DFT results

Calculations on the tetragonal polymorph of Hf$_{0.5}$Zr$_{0.5}$O$_2$ (P42/nmc) with silicon replacing 6.25% of the host cations (epitaxially strained to the (001) plane of the polar phase at +2% biaxial strain, in its own lowest-energy orientation, single Hf$_{15}$Zr$_{15}$Si$_2$O$_{64}$ SQS) with r²SCAN+rVV10 (remark: the tetragonal cell is distorted, and is tetragonal only on average) yield an effective coordination number of Si of 4.0, an average length of bonds to Si of 1.673 Å, an effective coordination number of Hf of 6.0, an average length of bonds to Hf of 2.115 Å, an effective coordination number of Zr of 6.3 and an average length of bonds to Zr of 2.140 Å.